Computed values

GGA-PBE run on HfSn2 in P6222, (0001) surface, 5.1 Å film finished: density of electronic states g(E) within roughly 0.2 eV on either side of the Fermi level = 0.819 states/eV per atom
GGA-PBE run on hexagonal TaSiC2 (11-20) surface in P63mc, 6.4-Å-thick slab finished: density of electronic states g(E) within roughly 0.2 eV on either side of the Fermi level = 0.258 states/eV per atom
GGA-PBE run on BiSb, thin film exposing the (11-20) face, approximately 9 Å thick, with Pb on the outermost Sb sites finished: density of electronic states g(E) within roughly 0.2 eV on either side of the Fermi level = 0.629 states/eV per atom
r²SCAN run on HfTaNbC3 in Imm2, (010) surface, 6.7 Å film finished: density of electronic states g(E) within roughly 0.2 eV on either side of the Fermi level = 0.237 states/eV per atom
GGA-PBE run on tetragonal HfWO4 (101) surface in P4/mmm, 11.6-Å-thick slab finished: density of electronic states g(E) within roughly 0.2 eV on either side of the Fermi level = 0.623 states/eV per atom
WC run on MoAlB MAB phase in Cmcm, (001) surface, 4.6 Å film finished: density of electronic states g(E) within roughly 0.2 eV on either side of the Fermi level = 0.675 states/eV per atom
PBE+D3(BJ) run on 1T-PtSe2 in P-3m1 finished: density of electronic states g(E) within roughly 0.2 eV on either side of the Fermi level = 0.243 states/eV per atom
DFT-LDA run on tetragonal RuNi (110) surface in P4/mmm, 7.3-Å-thick slab finished: density of electronic states g(E) within roughly 0.2 eV on either side of the Fermi level = 1.718 states/eV per atom